NiYC2 [Amm2] / r2SCAN / heat of formation -0.43 eV/atom
VNb2C2 [R-3m], no spin / r2SCAN / theoretical band gap E_g 0.00 eV
HgRbAs [P63/mmc] / r2SCAN / shear modulus of elasticity 17 GPa / Young modulus 43 GPa
Zr6ON [R-3], (2-1-16) facet / r2SCAN / work function 3.24 eV
InLa3O6 [Cmc21], Li at an interstitial site (Li(i)) / r²SCAN, against HSE06's band edges / donor ionisation energy (E_C − E_D) 0.62 eV / acceptor transition level relative to the valence band maximum 3.67 eV / trap depth of the deepest defect level, relative to the nearest band edge 0.62 eV
Ga4Se3 [Pnnm] / r²SCAN+rVV10 / shear modulus of elasticity 26 GPa / Young modulus 64 GPa
Au3Pd2Ba [P6/mmm] / r2SCAN / heat of formation -0.55 eV/atom
AuScLa [P4/nmm], (001) facet / r²SCAN+rVV10 / work function 2.54 eV
Ni7CaO12 [Im-3] / r2SCAN / heat of formation -1.25 eV/atom
Pd2PrAs2 [I4/mmm], (103) facet / r2SCAN / E_surf 0.66 J/m2
In2La5Ge [Pbam] / r2SCAN / net magnetic moment μ 0.00 μB per atom
NiSn [Pmmn] / r2SCAN / density ρ 8.89 g cm⁻³ / energy relative to competing phases 214 meV per atom / atomisation energy per atom 3.95 eV/atom / D(E_F) 0.37 per eV per atom
TiSrGeO5 [P21/c] / r2SCAN / bulk modulus 115 GPa
Ga4Ir4LaCa [P4/mmm], (001) facet / the study of adsorption in HSE06+D4 (starting from r²SCAN's structures) / HSE06+D4 adsorption energy of hydrogen -0.35 eV / HSE06+D4 adsorption energy of sulfur -1.45 eV / HSE06+D4 adsorption energy difference (H minus S) 1.09 eV
In3YN4 [Cm] / HSE06 / theoretical band gap E_g 1.31 eV
NbTaC2 [R-3m], (10-14) facet / learned potential, on a structure that it relaxed and DFT didn't / MLIP adsorption energy of O (MLIP-relaxed structure, no DFT relaxation) -0.01 eV / MLIP adsorption energy of OH at the MLIP-relaxed geometry, without DFT relaxation -0.69 eV / E_ads(O) − E_ads(OH) (ML potential energies and geometry, not DFT-relaxed) 0.68 eV